Compound & Space group & System & Method & Remark & Highest zone-center phonon [cm⁻¹] \\
\hline
ordered Cs$_{1.5}$Rb$_{0.5}$Te & P$\bar{4}$m2 & biaxially strained by +1.5% in the (001) plane & GGA-PBEsol & without LO-TO splitting & 77 \\
Ti6IrBi & Pm-3 & +1% biaxial strain in the (001) plane & PET-OMat-S (machine-learned potential) & without LO-TO splitting & 313 \\
CdV2O6 & Amm2 & - & SevenNet-l3i5+D3(BJ) (machine-learned potential) & without LO-TO splitting & 1008 \\
RbScSe$_2$ & P$\bar{3}$m1 & - & GGA-PBEsol & without LO-TO splitting & 276 \\